monoclinic ordered GaAs₀.₂Sb₀.₈ (No. 8) by PET-OMAD-S (machine-learned potential) → volume per atom 27.3 Å³ per atom
cubic PdAu intermetallic (No. 221), (110) surface plane, 13.7 Å thick by DFT (LDA) → WF 5.55 eV